DFT-LDA predicts that neutral V_{N} (next to 3 Si) in GeN8Si5 (I-4, tetragonal) (relative to the pure elements, supercell of 28 atoms) (remark: doubtful: it includes the strain energy of another functional's geometry) has a defect formation energy of 5.89 eV.
PW91 predicts that a neutral F vacancy (next to 3 H) in KH3F4 (R-3c) (32-atom cell, from the pure elements) (remark: doubtful: it includes the strain energy of another functional's geometry) has a defect formation energy of 6.64 eV.
DFT (PBE) gives neutral Al_{i} in AlGaS3 (C2/m, monoclinic) (relative to the pure elements, supercell of 30 atoms) a defect formation energy of 1.28 eV.
DFT (PBE) predicts that neutral V_{Si} (site 4 of 6) in HfSi8Ti2Zr (Amm2, orthorhombic) (relative to the pure elements, supercell of 36 atoms) (remark: doubtful: it includes the strain energy of another functional's geometry) has a defect formation energy of 1.47 eV.
rev-vdW-DF2 predicts that neutral V_{Tl} in S3SbTl3 (R3m, rhombohedral) (relative to the pure elements, supercell of 28 atoms) (remark: doubtful: it includes the strain energy of another functional's geometry) has a defect formation energy of 1.75 eV.
DFT-LDA gives neutral Se_{S} in S3SeZn4 (P-43m, cubic) (relative to the pure elements, supercell of 32 atoms) (remark: doubtful: it includes the strain energy of another functional's geometry) a defect formation energy of 0.42 eV.
PET-OMat-S (machine-learned potential) gives a neutral P vacancy (next to 1 Al and 3 Ga) in Al2InGa3N3P3 (P31m) (36-atom cell, from the pure elements) a defect formation energy of 1.09 eV.
PET-OMat-S (machine-learned potential) gives neutral Pd_{i} in pyrite-type As2Pd (24-atom simulation cell, As-rich chemical potentials) a defect formation energy of 2.54 eV.
PET-OMat-S (machine-learned potential) predicts that neutral V_{P} (site 1 of 6) in GaInP2 (P3m1, trigonal) (relative to the pure elements, supercell of 36 atoms) has a defect formation energy of 1.89 eV.
vdW-DF2 gives a neutral O interstitial in La2Cl3I3 (Amm2) (24-atom cell, from the pure elements) (remark: doubtful: it includes the strain energy of another functional's geometry) a defect formation energy of -0.16 eV.
PET-OMat-S (machine-learned potential) predicts that neutral Ge_{Si} (site 1 of 2) in GeN4SiSn (Pm, monoclinic) (relative to the pure elements, supercell of 28 atoms) has a defect formation energy of 1.99 eV.
DFT (PBE) predicts that neutral As_{Al} in AlAs (Imm2, orthorhombic) (in-plane strain: -1.6% biaxial, plane: (110), cell size: 32 atoms, μ_Al at the Al-rich limit) (remark: doubtful: it includes the strain energy of another functional's geometry) has a defect formation energy of 3.31 eV.
DFT (PBE) gives neutral N_{Al} in Al2GaInN4 (P-42m, tetragonal) (relative to the pure elements, supercell of 32 atoms) a defect formation energy of 8.61 eV.
PBE+D3(BJ) predicts that neutral V_{S} (site 7 of 7) in S7Sn2TeTi2 (Pm, monoclinic) (relative to the pure elements, supercell of 24 atoms) has a defect formation energy of 1.79 eV.
DFT (PBE) gives neutral V_{Si} (site 1 of 2) in GeO8Si3 (C2/m, monoclinic) (relative to the pure elements, supercell of 36 atoms) a defect formation energy of 13.66 eV.
PET-OMat-S (machine-learned potential) gives neutral V_{Li} in AsK4Li2P (Amm2, orthorhombic) ((001) biaxial strain ε = -3% (indexed on the ordered crystal's axes), 32 atoms per cell, elemental reference states) a defect formation energy of 1.39 eV.
PET-OMat-S (machine-learned potential) predicts that neutral Te_{Mg} in MgPbSeTe (R3m, rhombohedral) (relative to the pure elements, supercell of 28 atoms) has a defect formation energy of 2.90 eV.
DFT (PBE) gives neutral V_{Zn} (site 1 of 3) in HgMgS5Zn3 (Cm, monoclinic) (relative to the pure elements, supercell of 30 atoms) a defect formation energy of 3.86 eV.
RPBE+D3 predicts that neutral Sb_{As} (site 4 of 5) in Al2As5In4Sb (Cm, monoclinic) (relative to the pure elements, supercell of 36 atoms) (remark: doubtful: it includes the strain energy of another functional's geometry) has a defect formation energy of 0.63 eV.
r2SCAN+rVV10 gives a neutral Ge-on-Pd antisite (site 5 of 5) in PtPd5GeSi2 (P1) (27-atom cell, from the pure elements) (remark: doubtful: it includes the strain energy of another functional's geometry) a defect formation energy of 2.25 eV.
DFT (PBE) predicts that a neutral Al vacancy in In2AlN3 (P3m1) (24-atom cell, from the pure elements) (remark: doubtful: it includes the strain energy of another functional's geometry) has a defect formation energy of 7.70 eV.
r2SCAN+rVV10 gives neutral Zr_{i} in S4SnZr (P-3m1, trigonal) (relative to the pure elements, supercell of 24 atoms) (remark: doubtful: it includes the strain energy of another functional's geometry) a defect formation energy of -2.06 eV.
DFT (PBEsol) gives a neutral Cl vacancy in Pd3In2PCl (R3m) (28-atom cell, from the pure elements) a defect formation energy of 1.73 eV.
PET-OMat-S (machine-learned potential) predicts that neutral Al_{P} (next to 1 Ga and 3 In) in AlGaIn4P6 (Pm, monoclinic) (relative to the pure elements, supercell of 24 atoms) has a defect formation energy of 2.35 eV.
DFT-LDA predicts that neutral V_{Al} in Al2Ba (Fd-3m, cubic) (24-atom simulation cell, Al-rich chemical potentials) (remark: doubtful: it includes the strain energy of another functional's geometry) has a defect formation energy of 1.17 eV.
DFT (PBEsol) predicts that neutral Sn_{Se} in S3SeSnTi (Ima2, orthorhombic) (relative to the pure elements, supercell of 24 atoms) (remark: doubtful: it includes the strain energy of another functional's geometry) has a defect formation energy of 0.11 eV.
MACE-MPA-0 (machine-learned potential) gives a neutral Hf-on-Zr antisite (14-fold site) in Hf3Zr3Al2N2 (Amm2) (30-atom cell, from the pure elements) a defect formation energy of 0.04 eV.
MACE-MPA-0 (machine-learned potential) gives neutral V_{Ge} (next to 2 Ge and 6 Pt) in Ge3Pt8Si5 (Pm, monoclinic) (relative to the pure elements, supercell of 32 atoms) a defect formation energy of 0.65 eV.
AM05 gives neutral V_{In} in InTe-II (32-atom simulation cell, In-rich chemical potentials) (remark: doubtful: it includes the strain energy of another functional's geometry) a defect formation energy of 0.43 eV.
PBEsol+D3(BJ) gives neutral V_{Se} (3-fold site) in laitakarite (Bi4Se3) (R-3m, rhombohedral) (28-atom simulation cell, Se-rich chemical potentials) (remark: doubtful: it includes the strain energy of another functional's geometry) a defect formation energy of 2.25 eV.
MACE-MPA-0 (machine-learned potential) gives neutral V_{S} in HfO3SZr (Pmm2, orthorhombic) (relative to the pure elements, supercell of 24 atoms) a defect formation energy of 3.35 eV.
PET-MAD-S 1.6 (machine-learned potential) predicts that neutral V_{Si} (next to 6 Si, 4 Ti and 2 Zr) in Si8Ti3Zr (Amm2, orthorhombic) (relative to the pure elements, supercell of 36 atoms) has a defect formation energy of 0.80 eV.